First-principles data

crystal  case  method  remark  result
the reaction SiH2CH3* → CH3* + SiH2* on W(110)  -  rev-vdW-DF2  not checked against measurements  reaction energy (each species adsorbed separately) 0.00 eV
elementary step N(CH3)3* + * → CH3N(CH2)CH3* + H* on Ru(0001)  -  r2SCAN+rVV10//rev-vdW-DF2  not checked against measurements  reaction energy (each species adsorbed separately) -0.47 eV
bare (0001) face of cobalt  reaction Hf(NMe2)4 → C8H23HfN4* + H* (by C-H scission; Hf(NMe2)4 = tetrakis(dimethylamido)hafnium) at a full inhibitor layer of 3-hexyne (bound by hexyne → C6H9* + ½ H2; 3.4 per nm²), 1.47 nm² cell  rev-vdW-DF2//r2SCAN+rVV10  not checked against measurements; a product has no bond to the surface, and might desorb  reaction energy (from the separated reactants to the adsorbed products) 0.53 eV
SiCl3I(ads) → SiCl2I(ads) + Cl(ads) on Si-terminated tetragonal WSi2(112)  -  RPBE//rev-vdW-DF2  not checked against measurements  reaction energy (each species adsorbed separately) -1.47 eV
OH-terminated amorphous HfO2 (6.7 OH nm⁻²)  reaction [C6H13S]* + HfCp(NMe2)3 → NMe2* + [C6H13S]Hf(C5H5)(NMe2)2 (HfCp(NMe2)3 = (cyclopentadienyl)tris(dimethylamido)hafnium) at a full inhibitor layer of hexanethiol (bound by HexSH + OH* → C6H13S* + H2O; 4.2 per nm²), 1.19 nm² cell  rev-vdW-DF2//r2SCAN+rVV10  not checked against measurements; in the adsorbed product the ligand only bridges to the surface; one patch of a glass that a learned potential made; other bonds change too  reaction energy (from the separated reactants to the adsorbed products) 2.33 eV
Ir(111) with 3.9 Br/nm² on the terrace  etch step *IrBr2 + *Br → IrBr3(g) (the Ir is an adatom, and takes Br from the terrace), 1.02 nm² cell  rev-vdW-DF2//r2SCAN+rVV10  not checked against measurements  reaction energy (to the adsorbed products, before desorption) 0.02 eV
otherwise clean Si(001)-2×1, with one Ga atom in the nearest like top site that isn't bonded to the site  reaction Cl* + H* → HCl(g) (recombinative desorption) at the two atoms of one dimer (Si-Cl and Si-H), 2.36 nm² cell  r2SCAN+rVV10  not checked against measurements  reaction energy (to the separated products) 2.93 eV
non-crystalline Si3N4 with 4.3 surface NH2 and 4.3 surface NH per square nanometer  reaction N-H* + Ru(acac)3 → N-Ru(acac)2* + Hacac (Ru(acac)3 = tris(acetylacetonato)ruthenium), 2.33 nm² cell  rev-vdW-DF2//r2SCAN+rVV10  not checked against measurements; its edge-sharing tetrahedra may be unusually reactive; one patch of a glass that a learned potential made; the slab has a lower form  reaction energy (from the separated reactants to the adsorbed products) 0.11 eV; reaction energy (from the separated reactants to the separated products) 0.79 eV; reaction energy (from the separated reactants to the separated products, with the surface annealed) -0.03 eV; desorption energy of the gaseous product 0.68 eV
(110) CuCl  ligand transfer Cl* + Hacac → acac* + HCl, which hands acac to a top Cu atom (originally bonded to 3 Cl), 1.60 nm² cell  RPBE//r2SCAN+rVV10  not checked against measurements; the product has a lower form; the whole slab distorted, so it may not be the real surface  reaction energy (from the separated reactants to the separated products) 1.43 eV; desorption energy of the gaseous product -0.21 eV
OH-terminated amorphous Al2O3 (7.2 OH nm⁻²)  reaction OH* + nPrCOOH → C4H7O2* + H2O (nPrCOOH = butanoic acid), 1.11 nm² cell  optB88-vdW//r2SCAN+rVV10  not checked against measurements; one patch of a glass that a learned potential made; the slab has a lower form  reaction energy (from the separated reactants to the adsorbed products) -1.14 eV; reaction energy (from the separated reactants to the separated products, with the surface annealed) -0.93 eV
hydroxylated m-ZrO2(-111) slab carrying 4.5 bridging OH per nm²  reaction [C5H7O2]* + Ru(tmm)(CO)3 → [C5H7O2]Ru(tmm)(CO)2* + CO (Ru(tmm)(CO)3 = tricarbonyl(trimethylenemethane)ruthenium) at a full inhibitor layer of acetylacetone (enol) (bound by Hacac + OH* → C5H7O2* + H2O; 3.0 per nm²), less one molecule per cell,, 1.33 nm² cell  HSE06-D3(BJ)//r2SCAN+rVV10  not checked against measurements; the reference layer relaxed to a lower form  reaction energy (from the separated reactants to the adsorbed products) 1.15 eV; reaction energy (from the separated reactants to the separated products) 0.96 eV
the reaction SiClF* → SiF* + Cl* on Ni-terminated δ-Ni2Si(100) (axes b < a < c)  -  rev-vdW-DF2  not checked against measurements  reaction energy (each species adsorbed separately) -0.07 eV
reaction CH3NH2* → CH3NH* + H* on Si-terminated ZrSi2(021) (axes c < a < b)  -  r2SCAN+rVV10//rev-vdW-DF2  not checked against measurements  reaction energy (each species adsorbed separately) -1.25 eV
amorphous SiO2 after drying, with exposed, strained Si and a free OH coverage of 1.4 per nm²  reaction O-H* + Hf(NMe2)4 → O-Hf(NMe2)3* + HNMe2 (Hf(NMe2)4 = tetrakis(dimethylamido)hafnium) at a full inhibitor layer of butanethiol (bound by BuSH → C4H9S* + H*; 0.7 per nm²), 1.45 nm² cell  optB88-vdW//r2SCAN+rVV10  not checked against measurements; one patch of a glass that a learned potential made; the slab has a lower form  reaction energy (from the separated reactants to the adsorbed products) -2.42 eV; reaction energy (from the separated reactants to the separated products) -1.73 eV
the reaction CO2* → CO* + O* on Si-terminated tetragonal MoSi2(112) precovered with 7.3 O per nm²  1.24 nm² cell  optB88-vdW//rev-vdW-DF2  not checked against measurements; the surface itself rearranges; the layer rearranges into a lower form than its reference; the layer has a lower arrangement that the search missed; may include a further rebuilding of the surface  reaction energy (each species adsorbed separately) -0.61 eV
reaction HCl* → Cl* + H* on Al-terminated θ-CuAl2(001) precovered with 5.5 Cl per nm²  1.46 nm² cell  optB88-vdW//rev-vdW-DF2  not checked against measurements; an adsorbed state may be short-lived  reaction energy (each species adsorbed separately) -0.88 eV
splitting of chemisorbed SiBr3Cl into adsorbed SiBr3 and a chlorine adatom on Si-terminated NbSi2(10-12)  -  r2SCAN+rVV10//rev-vdW-DF2  not checked against measurements  reaction energy (each species adsorbed separately) -1.32 eV
H-covered Si(001)-2×1  reaction SnCl4(g) + H* → SnCl3* + HCl(g) (exchange with a surface group; the two bonds swap partners) at a surface Si atom, 2.36 nm² cell  RPBE//r2SCAN+rVV10  not checked against measurements; other bonds change too  reaction energy (from the separated reactants to the separated products) 0.20 eV; reaction energy (from the separated reactants to the adsorbed products, before desorption) 0.28 eV; desorption energy of the gaseous product -0.08 eV
breakdown of CHOH already adsorbed on copper (111) into CH* and OH*  -  r2SCAN+rVV10//rev-vdW-DF2  not checked against measurements  reaction energy (each species adsorbed separately) -0.48 eV
Mo(110) with 0.9 F/nm² on the terrace  etch step *MoF3 + *F → MoF4(g) (the Mo is an adatom, and takes F from the terrace), 1.12 nm² cell  RPBE//r2SCAN+rVV10  not checked against measurements; the open-shell product is less sure  reaction energy (to the separated products) 2.45 eV
splitting of chemisorbed Al(CH3)2ClF into adsorbed Al(CH3)2F and a chlorine adatom on Al-terminated RuAl(100)  -  rev-vdW-DF2  this method puts whole depositions too far uphill  reaction energy (each species adsorbed separately) -0.04 eV
decomposition of adsorbed SiI2CH2CHCH2 to adsorbed CH2CHCH2 and adsorbed SiI2 on Ni/Si-terminated NiSi(111)  -  optB88-vdW//rev-vdW-DF2  not checked against measurements; the surface itself rearranges; a bond is so stretched that an adsorbate may be little more than its pieces  reaction energy (each species adsorbed separately) -0.41 eV
the reaction TiCl2* → TiCl* + Cl* on Al-terminated Al3Ti(110)  -  optB88-vdW//rev-vdW-DF2  this method puts whole depositions too far uphill  reaction energy (each species adsorbed separately) 0.64 eV
CH4* decomposition into CH3* and H* on rhodium (111) precovered with 7.9 CH3 nm⁻²  1.01 nm² cell  RPBE//rev-vdW-DF2  not checked against measurements; the layer rearranges into a higher form than its reference, and a lower one may exist; the search may have missed a lower arrangement of the layer  reaction energy (each species adsorbed separately) 1.86 eV
amorphous Ta2O5 with 4.7 OH per nm²  reaction O-H* + MoO2Cl2 → O-MoO2Cl* + HCl at a full inhibitor layer of acetic acid (bound by AcOH + OH* → C2H3O2* + H2O; 3.9 per nm²), less one molecule per cell,, 1.27 nm² cell  HSE06-D3(BJ)//r2SCAN+rVV10  not checked against measurements; one patch of a glass that a learned potential made; other bonds change too; the slab has a lower form  reaction energy (from the separated reactants to the adsorbed products) -1.06 eV; reaction energy (from the separated reactants to the separated products) -0.84 eV
2×1-reconstructed Si(001), otherwise H-terminated  reaction SiH2CH3* + H* → SiH2* + CH4(g) (elimination from an adsorbed fragment; the group's CH3 leaves with the other site's H) at neighbouring atoms of two dimers in one row (Ge-SiH2CH3 and Ge-H), 2.36 nm² cell  rev-vdW-DF2//r2SCAN+rVV10  not checked against measurements  reaction energy (to the separated products, at the best site found) 0.70 eV
reaction Ir(acac)3* → Ir(acac)2* + acac* on Al/Ir-terminated IrAl(110)  acac: acetylacetonate  optB88-vdW//rev-vdW-DF2  this method puts whole depositions too far uphill  reaction energy (each species adsorbed separately) -2.18 eV
reaction CpH* → (Cp)* + H* on Mo/N-terminated β-Mo2N(001)  -  RPBE//rev-vdW-DF2  not checked against measurements  reaction energy (each species adsorbed separately) 0.25 eV
the reaction RhF3* → RhF2* + F* on Al/Rh-terminated RhAl(110)  -  optB88-vdW//rev-vdW-DF2  this method puts whole depositions too far uphill  reaction energy (each species adsorbed separately) -0.99 eV
*H2O + *O → 2 *OH over CoAl(110) (Al/Co-terminated)  -  rev-vdW-DF2  not checked against measurements  reaction energy (each species adsorbed separately) -0.51 eV
Al–I bond cleavage in Al(CH3CH(CH2)CH3)I* to give Al(CH3CH(CH2)CH3)* and I* on Al-terminated Al3Ta(110)  -  RPBE//rev-vdW-DF2  this method puts whole depositions too far uphill  reaction energy (each species adsorbed separately) 0.21 eV
ring-opening step C6(ring, ad) → C6(chain, ad) on the Si-terminated CoSi2(111) slab  chain-C6: a chain of bare carbon atoms, ring-C6: a ring of bare carbon atoms  rev-vdW-DF2  not checked against measurements; the surface itself rearranges  reaction energy (each species adsorbed separately) -1.66 eV